Computed values

G0W0@r2SCAN gives BaGeB2O6 in I4/m a theoretical QP gap at the G0W0 level of 7.25 eV.
G0W0@r2SCAN predicts that MoVBiO7 in P-1 has a theoretical QP gap at the G0W0 level of 3.03 eV.
G0W0@r2SCAN gives GaPbF7 in P21/c a theoretical QP gap at the G0W0 level of 4.80 eV.
G0W0@r2SCAN predicts that Hg3Cd4O6(OH)Cl in C2/m has a theoretical QP gap at the G0W0 level of 2.43 eV.
G0W0@r2SCAN predicts that Ag2Nb3O7F3 in P21 has a theoretical QP gap at the G0W0 level of 3.25 eV.
G0W0@r2SCAN gives PZT 75/25 in Pm a theoretical QP gap at the G0W0 level of 4.20 eV.
G0W0@r2SCAN predicts that BeMgS2 in I-42d has a theoretical QP gap at the G0W0 level of 5.09 eV.
G0W0@r2SCAN gives zinc aluminate spinel in Fd-3m a theoretical QP gap at the G0W0 level of 7.26 eV.
G0W0@r2SCAN predicts that K4Na14Ba9O18 in C2/m has a theoretical QP gap at the G0W0 level of 4.69 eV.
G0W0@r2SCAN predicts that Tm2OS2 in P21/c (remark: 4f levels left out) has a theoretical QP gap at the G0W0 level of 4.24 eV.
G0W0@r2SCAN gives GeP2S6 in R3 a theoretical QP gap at the G0W0 level of 1.97 eV.
G0W0@r2SCAN gives aluminum metaborate in C2/m a theoretical QP gap at the G0W0 level of 8.86 eV.
G0W0@r2SCAN gives AlY2O4Cl in Pbcm a theoretical QP gap at the G0W0 level of 6.99 eV.
G0W0@r2SCAN predicts that CaFe2O4-type La2BaO4 has a theoretical QP gap at the G0W0 level of 5.01 eV.
G0W0@r2SCAN gives ScSbO4 in P2/c a theoretical QP gap at the G0W0 level of 4.58 eV.
G0W0@r2SCAN gives Cs3Al2H3F6 in R-3c a theoretical QP gap at the G0W0 level of 8.74 eV.
G0W0@r2SCAN gives Sr2BiAlO6 in P21/c (against: water) a theoretical QP gap at the G0W0 level of 2.95 eV.
G0W0@r2SCAN predicts that MgK4Si2Se2 in P-42m has a theoretical QP gap at the G0W0 level of 1.82 eV.
G0W0@r2SCAN gives BeSrBa2O4 in P-3c1 a theoretical QP gap at the G0W0 level of 5.02 eV.
G0W0@r2SCAN gives BiSc2SbO8 in P2 a theoretical QP gap at the G0W0 level of 3.52 eV.
G0W0@r2SCAN gives Ba2Sr2O7 in Pmma a theoretical QP gap at the G0W0 level of 5.60 eV.